Simulation summary

Formula; Symmetry; Functional; Result
AgCuHgGeS4; I-4; the study of doping limits (r2SCAN, against HSE06's band edges); "upper limit of the Fermi level under n-type doping, measured down from the CBM 0.125 eV; p-type pinning level E_pin − E_VBM 0.55 eV"
Cs2Cu2TiTe4; C222; the study of doping limits (r2SCAN+rVV10, against HSE06's band edges); "upper limit of the Fermi level under n-type doping, measured down from the CBM 0.06 eV; p-type pinning level E_pin − E_VBM -0.06 eV"
Be2PN3; Cmc21; the study of doping limits (r2SCAN, against HSE06's band edges); "upper limit of the Fermi level under n-type doping, measured down from the CBM 1.63 eV; p-type pinning level E_pin − E_VBM 0.98 eV"
CuCd2GaS4; I-4; the study of doping limits (r2SCAN, against HSE06's band edges); "upper limit of the Fermi level under n-type doping, measured down from the CBM 0.08 eV; p-type pinning level E_pin − E_VBM 0.36 eV"
3R-AgScO2; -; the study of doping limits (r2SCAN, against HSE06's band edges); upper limit of the Fermi level under n-type doping, measured down from the CBM 1.15 eV
MgZn2S3; Cmc21; the study of doping limits (r2SCAN, against HSE06's band edges); "upper limit of the Fermi level under n-type doping, measured down from the CBM 0.28 eV; p-type pinning level E_pin − E_VBM -0.02 eV; max(n-type doping limit below CBM, p-type doping limit above VBM) 0.28 eV"
Mg2SnSiN4; I-42m; the study of doping limits (r2SCAN, against HSE06's band edges); "upper limit of the Fermi level under n-type doping, measured down from the CBM 0.15 eV; p-type pinning level E_pin − E_VBM 0.82 eV"
Cd2ZnSe3; Imm2; the study of doping limits (r2SCAN+rVV10, against HSE06's band edges); "upper limit of the Fermi level under n-type doping, measured down from the CBM -0.62 eV; p-type pinning level E_pin − E_VBM -0.29 eV; lower of the n-type and p-type doping limits -0.62 eV"
Ag2CdSiSe4; I-42m; the study of doping limits (r2SCAN, against HSE06's band edges); "upper limit of the Fermi level under n-type doping, measured down from the CBM 0.41 eV; p-type pinning level E_pin − E_VBM 0.20 eV"
Ga6Se7; P21/m; the study of doping limits (r2SCAN+rVV10, against HSE06's band edges); upper limit of the Fermi level under n-type doping, measured down from the CBM 1.145 eV
post-titanite CaGe2O5; -; the study of doping limits (r2SCAN, against HSE06's band edges); "upper limit of the Fermi level under n-type doping, measured down from the CBM -0.24 eV; p-type pinning level E_pin − E_VBM 1.63 eV"
Ga2TeSe2; I41md; the study of doping limits (r2SCAN, against HSE06's band edges); upper limit of the Fermi level under n-type doping, measured down from the CBM 0.25 eV
AgBi3S5; C2/m; the study of doping limits (r2SCAN+rVV10, against HSE06's band edges); "upper limit of the Fermi level under n-type doping, measured down from the CBM 0.42 eV; p-type pinning level E_pin − E_VBM 0.36 eV"
Zn3BeO4; I-42m; the study of doping limits (r2SCAN, against HSE06's band edges); "upper limit of the Fermi level under n-type doping, measured down from the CBM -1.01 eV; p-type pinning level E_pin − E_VBM 0.48 eV; lower of the n-type and p-type doping limits -1.01 eV"
Cu2GaAlSe2S2; C2; the study of doping limits (r2SCAN, against HSE06's band edges); "upper limit of the Fermi level under n-type doping, measured down from the CBM 0.87 eV; p-type pinning level E_pin − E_VBM -0.19 eV; max(n-type doping limit below CBM, p-type doping limit above VBM) 0.87 eV"
Sr3CaSn4O12; Pm; the study of doping limits (r2SCAN, against HSE06's band edges); "upper limit of the Fermi level under n-type doping, measured down from the CBM -0.52 eV; p-type pinning level E_pin − E_VBM 1.01 eV"